Simulation summary

Crystal, Symmetry, Case, Theory, Remark, Surface energy [J/m2], observed
MgLaIr2Ge2 (10-10), P-3m1, 11.2 Å film, r2SCAN meta-GGA, -, 1.58, -
ordered BaSe0.5Te0.5 (110), P4/mmm, 13.5 Å film, optB86b-vdW, doubtful: it includes the strain energy of another functional's geometry, 0.39, -
AgCrTe2, R-3m, "(10-10) surface, 5.7 Å film", GGA-PBEsol, -, 0.47, -
BaSF (100), C2/m, 8.8 Å film, GGA-PBEsol, -, 0.66, -
Ca5Pt2 (001), C2/c, 11.2 Å film, SevenNet-l3i5 (machine-learned potential), -, 0.48, -
Cs2PtH4 (100), P4_2/mnm, 6.1 Å film, GGA-PBEsol, -, 0.17, -
vacancy-ordered double perovskite cesium tin(IV) bromide (111), -, 12.5 Å film, r2SCAN meta-GGA, -, 0.08, -
strontia (10-11), P6_3/mmc, 11.9 Å film, GGA-PBEsol, -, 0.99, -
TiRuIrAl (110), F-43m, 10.7 Å film, GGA-PBEsol, -, 2.86, -
SrMgPdGe2 (100), I-4m2, 4.3 Å film, MACE-MPA-0 (machine-learned potential), -, 0.77, -
MgHf2Ir3, P4/mmm, "(110) surface, 4.4 Å film", MACE-MPA-0 (machine-learned potential), -, 1.46, -
Hf3TaNb2C6 (010), C2/m, 4.8 Å film, r2SCAN meta-GGA, -, 3.66, -
AgCuIn2S4 (100), I-42m, 14.1 Å film, HSE06 hybrid DFT, -, 0.92, -
IrRh3 (100), I4/mmm, 9.5 Å film, r2SCAN+SOC, -, 2.78, -
TaWN, P3m1, "(11-20) surface, 4.6 Å film", TM, doubtful: it includes the strain energy of another functional's geometry, 2.79, -
rocksalt tantalum monocarbide (001), Fm-3m, 4.4 Å film, DFT-LDA, doubtful: it includes the strain energy of another functional's geometry, 2.19, TaC (phase not stated): mean surface energy = 1.29 J/m² (1373 K)
Ag2GeTe3 (110), Cmc2_1, 6.6 Å film, r2SCAN+SOC, doubtful: it includes the strain energy of another functional's geometry, 0.22, -
Sc5AsSe5 (100), C2/m, 5.7 Å film, MACE-MPA-0 (machine-learned potential), -, 1.17, -
Ba2NiGe (11-20), R3m, 8.5 Å film, r2SCAN meta-GGA, -, 0.54, -
GaAl2BN4, I-4, "(100) surface, 10.6 Å film", PET-MAD-S 1.6+D3(BJ) (machine-learned potential), -, 5.27, -
VRhNiZn, P4mm, "(110) surface, 5.7 Å film", GGA-PBEsol, -, 2.31, -
ZnInNO (100), Pca2_1, 14.7 Å film, MACE-MPA-0 (machine-learned potential), -, 1.06, -
Nb3Al2C (001), P4_132, 5.3 Å film, MACE-MPA-0 (machine-learned potential), -, 2.34, -
Ba2ScO4 (001), I4/mmm, 13.2 Å film, r2SCAN+rVV10, -, 0.67, -